{"compound": "Mg4SnGeSi2N8", "space_group": "P1, triclinic", "method": "DFT-PBEsol", "static dielectric constant ε_0": 9.4}
{"compound": "TiGeO4", "space_group": "Pnc2, orthorhombic", "method": "DFT-PBEsol", "static dielectric constant ε_0": 25.6}
{"compound": "quartz-type GeO2", "observed": "GeO2 (phase not stated): static permittivity 7.44 (in the basal plane, 298 K, infrared)", "method": "DFT-PBEsol", "static dielectric constant ε_0": 6.4}
{"compound": "Ca2F3Cl", "space_group": "R3m, rhombohedral", "method": "DFT-PBEsol", "static dielectric constant ε_0": 7.4}